We ran r2SCAN on Ca₂YNpO₆ (R3) and found that its volume is 15 Å³/atom.

We ran r2SCAN on PdPt₉Al₂ (P4/mmm) and found that its electrons per atom (filled shells, Pd 4d) is 9.2, its band centre from the Fermi level (filled shells, Pd 4d) is -2.78 eV, its electrons per atom (filled shells, Pt 5d) is 9.0, its band centre from the Fermi level (filled shells, Pt 5d) is -3.57 eV, its electrons per atom (filled shells, Al 3p) is 2.1 and its band centre from the Fermi level (filled shells, Al 3p) is -5.15 eV.

When LiPb₂NiO₆ (P1) is calculated with r2SCAN+U, the hole mass (at 21° from [1−10]) is 1.2 m_e, the hole mass (at 20° from [011]) is 3.5 m_e and the hole mass (at 3° from [11−1]) is 8.9 m_e.

When ZnNiP₂O₇ (P-1) is calculated with r2SCAN+U, the distance to the next valence band of its spin is 0.00 eV.

We ran r2SCAN on Y2Zr3Rh2 (C2/m) and found that its absorption of a small sphere in water (400 to 700 nm) is 16 μm²/μm³ and its absorption of a small sphere in water (700 to 1350 nm) is 4.9 μm²/μm³.

We ran r2SCAN+rVV10 shifted to the HSE06 gap on Li₂PbPaBr₈ (P-1) and found that its refractive index at long wavelengths is 1.84, its electronic permittivity is 3.38, its refractive index at 589 nm is 1.88, its birefringence at long wavelengths is 0.070, its birefringence at 589 nm is 0.077 and its Abbe number is 33.

We ran r2SCAN on CrCo4Al5 (P4/mmm) and found that its energy of formation is -0.5 eV/atom.

When Cu₃AuGe (Cmcm) is calculated with r2SCAN, the unscreened plasma energy of free electrons is 6.56 eV, the least unscreened plasma energy over polarisations is 6.15 eV, the lowest plasmon is 13.55 eV, the plasmonic quality −ε1/ε2 at 633 nm is 0.97, the sunlight absorbed by an opaque piece is 30 % and the daylight through a 10 nm film is 31 %.

When RbAg₂F₅ (C2/c) is calculated with r2SCAN, the mean Bader charge (Rb) is 0.93 e, the mean Bader charge (Ag) is 1.22 e and the mean Bader charge (F) is -0.67 e.

We ran r2SCAN+U on K4U3NbO12 (Im-3m) and found that its nearest neighbours (Nb–O) is 2.02 Å, its nearest neighbours (U–O) is 2.12 Å and its nearest neighbours (K–O) is 2.99 Å.

When Tl₂MnF₄ (I4/mmm) is calculated with r2SCAN+U, the electron density of states mass is 1.0 m_e, the effective density of conduction states at 300 K is 2.5e+19 per cm³, the distance to the next conduction band of its spin is 0.10 eV, the hole mass is 21 m_e, the hole density of states mass is 21 m_e and the effective density of valence states at 300 K is 2.5e+21 per cm³.

We ran r2SCAN on ZrPt₇ (I4/mmm) and found that its colour CIELAB (L*) is 84, its colour CIELAB (a*) is 1, its colour CIELAB (b*) is 8 and its colour CIELAB (C*) is 8.

When Sc₄AgInGa₂ (R-3m) is calculated with r2SCAN, the unscreened plasma energy of free electrons is 2.88 eV, the least unscreened plasma energy over polarisations is 2.73 eV, the lowest plasmon is 13.08 eV, the sunlight absorbed by an opaque piece is 47 %, the daylight through a 10 nm film is 25 % and the width of hyperbolic range is 0.00 eV.

We ran r2SCAN on titanium(III) sulfide (Ti₂S₃) (P-31c) and found that its reflectance (450 nm) is 29 %, its reflectance (550 nm) is 33 %, its reflectance (633 nm) is 28 % and its reflectance (650 nm) is 28 %.

When Rb₃InH₆ (Cmc2₁) is calculated with r2SCAN, the distance to the next valence band is 0.02 eV.

We ran r2SCAN+rVV10 on C₁₄H₁₃BrN₂OS (P-1) and found that its electron density of states mass is 11 m_e, its effective density of conduction states at 300 K is 9.6e+20 per cm³, its distance to the next conduction band is 0.02 eV, its hole mass is 4.4 m_e, its hole density of states mass is 6.0 m_e and its effective density of valence states at 300 K is 3.7e+20 per cm³.

We ran r2SCAN+U on TiV₃O₈ (P1) and found that its electrons per atom (filled shells, Ti 3d) is 1.9, its band centre from the valence band top (filled shells, Ti 3d) is -4.82 eV, its electrons per atom (filled shells, V 3d) is 2.9, its band centre from the valence band top (filled shells, V 3d) is -4.11 eV, its electrons per atom (filled shells, O 2p) is 4.9 and its band centre from the valence band top (filled shells, O 2p) is -4.44 eV.

We ran r2SCAN+U on MgCoPdO₄ (Imma) and found that its elastic constant (C44) is 62.3 GPa, its elastic constant (C55) is 65.1 GPa and its elastic constant (C66) is 30.4 GPa.

We ran r2SCAN+rVV10 on Sr₄SnS₅ (I4) and found that its elastic constant (C16) is -14.6 GPa.

When BaCu₄Al₂ (I4/mcm) is calculated with r2SCAN, the field gradient Vzz (Ba) is 23.7 ×10²¹ V/m², the field gradient's asymmetry (Ba) is 0.00, the quadrupole coupling size (Ba) is 135 MHz, the highest NQR line (Ba) is 67.5 MHz, the field gradient Vzz (Cu) is -2.68 ×10²¹ V/m² and the field gradient's asymmetry (Cu) is 0.35.

When YRh₆Zn₅ (Immm) is calculated with r2SCAN, the states at the Fermi level is 0.44 per eV per atom.

When CaNi₄C (P6/mmm) is calculated with r2SCAN, the mean Bader basin volume (Ca) is 12.1 Å³, the mean Bader basin volume (Ni) is 12.9 Å³ and the mean Bader basin volume (C) is 8.4 Å³.

When Ni₅Zn₂B₂ (Cmce) is calculated with r2SCAN, the reflectance (450 nm) is 52 %, the reflectance (550 nm) is 54 %, the reflectance (633 nm) is 56 % and the reflectance (650 nm) is 57 %.

When Sc₆CP₂S₃ (C2/m) is calculated with r2SCAN, the elastic constant (C11) is 202 GPa, the elastic constant (C12) is 42.5 GPa, the elastic constant (C13) is 50.7 GPa, the elastic constant (C22) is 216 GPa, the elastic constant (C23) is 73.9 GPa and the elastic constant (C33) is 201 GPa.